α-WB by r2SCAN+rVV10//rev-vdW-DF2 (remark: not checked against measurements) => harmonic enthalpy of formation at 298 K -0.401 eV/atom
MoAl12 in Im-3 by r2SCAN+rVV10//rev-vdW-DF2 => harmonic enthalpy of formation at 298 K -0.106 eV/atom
W17O47 in P2/m by RPBE//rev-vdW-DF2 (remark: not checked against measurements; its phonons are doubtful; open d shells are described poorly without a U) => harmonic enthalpy of formation at 298 K (from solid W and O2 gas at 1 bar) -1.977 eV/atom
CoF3 in R-3c by optB88-vdW//rev-vdW-DF2 (remark: not checked against measurements; open d shells are described poorly without a U) => harmonic enthalpy of formation at 298 K (from solid Co and F2 gas at 1 bar) -1.930 eV/atom
Nb2F5 in Im-3m by RPBE//rev-vdW-DF2 (remark: not checked against measurements; has imaginary modes; open d shells are described poorly without a U) => harmonic enthalpy of formation at 298 K (from solid Nb and F2 gas at 1 bar) -2.629 eV/atom
V6O13 in C2/m by optB88-vdW//rev-vdW-DF2 (remark: not checked against measurements; its phonons are doubtful; open d shells are described poorly without a U) => harmonic enthalpy of formation at 298 K (from solid V and O2 gas at 1 bar) -2.570 eV/atom
Sc2C in P-3m1 by optB88-vdW//rev-vdW-DF2 (remark: not checked against measurements) => harmonic enthalpy of formation at 298 K -0.534 eV/atom
VCl4 in P2_1/c by RPBE//rev-vdW-DF2 (remark: not checked against measurements; open d shells are described poorly without a U) => harmonic enthalpy of formation at 298 K (from solid V and Cl2 gas at 1 bar) -1.128 eV/atom
Pd5Al in Pnma by optB88-vdW//rev-vdW-DF2 (remark: counts from a falsely ferromagnetic state of an element) => harmonic enthalpy of formation at 298 K -0.461 eV/atom
L10 PdZn in P4/mmm by RPBE//rev-vdW-DF2 (remark: not checked against measurements; counts from a falsely ferromagnetic state of an element) => harmonic enthalpy of formation at 298 K -0.552 eV/atom
NbBr5 in Pnma by rev-vdW-DF2 (remark: not checked against measurements) => harmonic enthalpy of formation at 298 K (from solid Nb and Br2 gas at 1 bar) -1.121 eV/atom
orthorhombic IrF6 by r2SCAN+rVV10//rev-vdW-DF2 (remark: not checked against measurements; open d shells are described poorly without a U) => harmonic enthalpy of formation at 298 K (from solid Ir and F2 gas at 1 bar) -1.627 eV/atom
NbCl5 in C2/m by RPBE//rev-vdW-DF2 (remark: not checked against measurements; has imaginary modes) => harmonic enthalpy of formation at 298 K (from solid Nb and Cl2 gas at 1 bar) -1.190 eV/atom
fluorite-type NbH2 in Fm-3m by r2SCAN+rVV10//rev-vdW-DF2 (remark: not checked against measurements) => harmonic enthalpy of formation at 298 K (from solid Nb and H2 gas at 1 bar) -0.255 eV/atom
Nb3Cl7 in Cmce by optB88-vdW//rev-vdW-DF2 (remark: not checked against measurements) => harmonic enthalpy of formation at 298 K (from solid Nb and Cl2 gas at 1 bar) -1.506 eV/atom
Pd3B in Pnma by rev-vdW-DF2 (remark: not checked against measurements; counts from a falsely ferromagnetic state of an element) => harmonic enthalpy of formation at 298 K -0.269 eV/atom